DFT results

Q: What does r²SCAN+rVV10 give for Cs3Sr2Ta3O10 (space group I4/m, #87)?
A: The ΔE_f is -2.92 eV per atom.

Task: estimate the r²SCAN+rVV10 result for Cs6Ag2Ta3Te12 (space group Fddd) (no spin).
Answer: ΔE_f -0.78 eV per atom

Q: What does r²SCAN+rVV10 give for NaMgSnPS (space group P63mc)?
A: The ΔE_f is -0.87 eV per atom.

Q: What does DFT (r2SCAN) give for Mg2ZnS3 (space group Cc, #9)?
A: The ΔE_f is -1.41 eV per atom.

Task: estimate the hybrid DFT (HSE06) result for chalcopyrite ZnSiSb2.
Answer: ΔE_f -0.04 eV per atom

Q: What does DFT (r2SCAN) give for K2MgI2Br2 (space group I4/mmm)?
A: The ΔE_f is -1.69 eV per atom.

Task: estimate the DFT (r2SCAN) result for MoReSi4 (space group P4/mmm).
Answer: ΔE_f -0.33 eV per atom

Q: What does r²SCAN+rVV10 give for NaBi2 (space group P4/nmm)?
A: The ΔE_f is -0.10 eV per atom.

Task: estimate the r²SCAN+rVV10 result for Ba2NdN2 (space group P-3m1, #164).
Answer: ΔE_f -1.01 eV per atom

Task: estimate the DFT (r2SCAN) result for Y10HfN12 (space group I4mm).
Answer: ΔE_f -1.85 eV per atom

Task: estimate the r²SCAN+rVV10 result for ordered Ga0.2Al0.8As (space group I-4, #82).
Answer: ΔE_f -0.57 eV per atom

Q: What does DFT (r2SCAN) give for InTi8Sn7F48 (space group P4/mmm, #123)?
A: The ΔE_f is -3.15 eV per atom.